DFT results

TiS (titanium monosulphide) (P-6m2, No. 187), gold atom occupying a titanium lattice site, 1 out of 18; r2SCAN; energy of substitution 4.66 eV
Ba3 La4 O9 (R3, No. 146), scandium atom occupying a lanthanum lattice site (site 4 of 4), 1 out of 8; r2SCAN; energy of substitution -0.95 eV
ordered Sr0.25Ca0.75SnO3 (Pm, No. 6), aluminum atom occupying a tin lattice site (site 2 of 2), 1 out of 8; r2SCAN; energy of substitution -1.02 eV
S7 Y5 (C2/m, No. 12), bromine atom occupying a sulfur lattice site (site 2 of 4), 1 out of 21; AM05 (remark: doubtful: it includes the strain energy of another functional's geometry); energy of substitution 0.85 eV
B11 TiAu (P4/nmm, No. 129), scandium atom occupying a gold lattice site, 1 out of 16; HSE06; energy of substitution 1.10 eV
Ag2 Mg3 Rh1 (P4/mmm, No. 123), gold atom occupying a magnesium lattice site (13-fold site), 1 out of 12; vdW-DF3-opt1 (remark: doubtful: it includes the strain energy of another functional's geometry); energy of substitution 0.74 eV
MgRu2Ge2 (I4/mmm), Mn substituting for Ru, 1 in 10; r²SCAN+rVV10 (remark: doubtful: it includes the strain energy of another functional's geometry); energy of substitution 0.42 eV
ordered In0.6Al0.4As0.2Sb0.8 (C2, No. 5), silicon atom occupying an antimony lattice site (site 3 of 4), 1 out of 12; LDA (remark: doubtful: it includes the strain energy of another functional's geometry); energy of substitution 1.16 eV
Ag2 Sn1 Te3 (Cc, No. 9), arsenic atom occupying a tellurium lattice site (site 3 of 3), 1 out of 18; PET-OMat-S (machine-learned potential); energy of substitution 0.87 eV
GaAs (gallium monoarsenide) (P4_2/mnm, No. 136), germanium atom occupying an arsenic lattice site, 1 out of 16; PBEsol+D3(BJ) (remark: doubtful: it includes the strain energy of another functional's geometry); energy of substitution 1.10 eV
In1 Ru2 Ta1 (P4/mmm, No. 123), germanium atom occupying an indium lattice site, 1 out of 8; r2SCAN; energy of substitution 0.74 eV
chalcopyrite CuGaSe2 (I-42d), Zn substituting for Cu, 1 in 10; PBEsol; energy of substitution 0.39 eV
Ga1 Ni1 Pd1 Sc1 (F-43m, No. 216), hafnium atom occupying a scandium lattice site, 1 out of 8; r²SCAN+SOC; energy of substitution 0.29 eV
Ge1 Nb2 (I4/mcm, No. 140), hafnium atom occupying a niobium lattice site, 1 out of 16; rev-vdW-DF2 (remark: doubtful: it includes the strain energy of another functional's geometry); energy of substitution -0.52 eV
C3 N2 Ti8 (C2/m, No. 12), bismuth atom occupying a titanium lattice site (next to 3 C and 1 N), 1 out of 16; HSE06 (remark: doubtful: it includes the strain energy of another functional's geometry); energy of substitution 6.48 eV
Cs3Ag3P2 (R-3m), Mg substituting for Ag, 1 in 12; HSE06 (remark: doubtful); energy of substitution 0.81 eV